Calculated properties

r2SCAN predicts that Mg2La3Ag (110) (P4/mmm) (d_slab = 11.0 Å) has a workfunction of 3.0 eV.
HSE06 gives a neutral missing iron atom (VFe) (13-fold site) in Fe6BGe2 (P-62m) (relative to the pure elements, supercell of 27 atoms) (remark: doubtful: it includes the strain energy of another functional's geometry) an E_form of 0.5 eV.
PBEsol predicts that Ca2Ir2Ni (Immm) has a formation energy of -0.3 eV/atom.
LDA gives Ni3GeSe4 (I-42m) a DOS near EF (about ±0.4 eV) of 0.774 states/eV per atom.
r2SCAN predicts that neutral lithium at an interstitial site (Li_i) in TiTaV2O6 (R3) (relative to the pure elements, supercell of 40 atoms) has an E_form of -0.3 eV.
r2SCAN gives a neutral missing gallium atom (VGa) in GaAl4BN6 (P3) (72 atoms per supercell) a total magnetization of the cell of 3 μ_B and a maximum local spin moment of 0.493 μ_B.
evGW@r²SCAN predicts that Al2PSb (Fdd2) has a computed energy gap of 1.9 eV.
HSE06 predicts that neutral hydrogen at an interstitial site (H_i) in Ba3Nb4O12 (Im-3m) (relative to the pure elements, supercell of 38 atoms) (remark: doubtful: it includes the strain energy of another functional's geometry) has an E_form of 1.0 eV.
PBEsol gives MgZrPdZn (110) (F-43m) (d_slab = 9.2 Å) a computed energy gap of 0.0 eV.
PBEsol gives a substitutional scandium impurity at the titanium site (ScTi) in Ti3Ni2Au3 (P-62m) (on 1 of 9 sublattice sites) (remark: doubtful: the average over energy may be far from the value at the Fermi level itself, and can even change the other way) a DOS near EF (about ±0.4 eV) of 0.833 states/eV per atom.
LDA predicts that ordered Zr1.75Ti0.25Co (Imma) (distant dopant pair) has a DOS near EF (about ±0.4 eV) of 1.187 states/eV per atom.
PBEsol gives Y2FeAl4Ge2 (I4/mmm) a DOS near EF (about ±0.4 eV) of 0.401 states/eV per atom.
RS-DDH predicts that Hf2TiGeO8 (Pmmm) has a computed widest gap in the density of states around EF of 3.812 eV and a computed gap between the highest occupied and lowest unoccupied levels of 3.812 eV.
r²SCAN+rVV10 gives a substitutional manganese impurity at the copper site (MnCu) in delafossite YCuO2 (R-3m) (on 1 of 7 sublattice sites) a total magnetization of the cell of 4 μ_B and a maximum local spin moment of 3.546 μ_B.
LDA (VWN) gives GST124 (R3m) a computed widest gap in the density of states around EF of 0.318 eV and a computed gap between the highest occupied and lowest unoccupied levels of 0.318 eV.
r2SCAN gives a substitutional tantalum impurity at the zirconium site (TaZr) (8-fold site) in Zr5NiSb3 (P63/mcm) (on 1 of 20 sublattice sites) a substitution energy E_sub of 1.3 eV.